InGaTe2 [P-6m2], Cl substituting for Te (next to 3 Ga), 1 in 16
functional: r²SCAN+D4
remark: doubtful
net magnetic moment of the simulation cell (spin only): 0.206 μB
largest local magnetic moment (spin contribution): 0.017 μB

FeNi, (101)-oriented slab, around 8 angstroms thick, outermost iron swapped out for ruthenium
functional: PBE
density of states within about 0.2 eV of the Fermi energy: 1.152 states/eV per atom
spin polarization near the Fermi level: -12.28 %
largest local magnetic moment (spin contribution): 2.714 μB

W3GeSi5 [Fmm2], (010) surface, 20.7 Å film
functional: PW91
remark: doubtful: it includes the strain energy of another functional's geometry
surface energy σ: 2.24 J m⁻²

ZnCdTe2 [P1], neutral Cu interstitial defect (Cu_i), 32-atom simulation cell, with respect to the elemental phases
functional: PBEsol
remark: doubtful
ΔE_f: 1.97 eV

ZnPtIn [Imma]
functional: PET-MAD-S 1.6 (machine-learned potential)
average volume per atom: 17.0 Å³ per atom

litharge (lead(II) oxide), two-dimensional crystal, number of layers: 2
functional: r²SCAN+rVV10
calculated bandgap: 2.32 eV
expt.: bulk PbO (tetragonal, P4/nmm): band gap 1.9 eV (indirect)

B1 lithium chloride, (001) face, film 7.7 angstroms in thickness
functional: HSE06
E_vac − E_VBM: 8.01 eV

Zn7Ag [P-6m2]
functional: PET-OMAD-S (machine-learned potential)
remark: doubtful: the cell and its end members may not have kept one structure
alloy formation energy referenced to the P63/mmc phases of zinc and silver: -47.59 meV atom⁻¹

Li4I3Cl [Pm-3m]
functional: PET-OMAD-S (machine-learned potential)
Debye characteristic temperature from elastic data: 231.2 K

Ga4InAs5 [I-4], (100) face, film 13.7 angstroms in thickness
functional: PBEsol
surface energy σ: 0.94 J m⁻²

Zr5CuPb3 [P63/mcm], Au substituting for Cu, 1 in 4
functional: r2SCAN
substitution energy E_sub: -0.57 eV

tetragonal tungsten disilicide, (110) face, film 20.4 angstroms in thickness
functional: PBEsol
average nearest-neighbour interatomic distance: 2.557 angstrom
film thickness measured between the outermost atomic centers: 18.19 angstrom
minimum distance between any two atoms: 2.486 angstrom